Computed values

Compound & System & Method & Remark & Activation energy from the adsorbed state [eV] & Energy of the transition state with respect to the infinitely separated reactants [eV] & E(TS) − E(adsorbed products) [eV] \\
\hline
hydroxylated α-cristobalite SiO$_{2}$(101) (single silanols, 4.9 OH/nm²) & reaction O-Sc(C5H5)2* + H2O → O-Sc(C5H5)(OH)* + CpH (co-reactant's ligand exchange; following O-H* + ScCp3 → O-Sc(C5H5)2* + CpH; the grafted Sc is bonded to one O and one OH of the surface), lateral cell size 1.63 nm² & r2SCAN+rVV10 & this method missed its lab check on barriers & 1.02 & -0.10 & 0.44 \\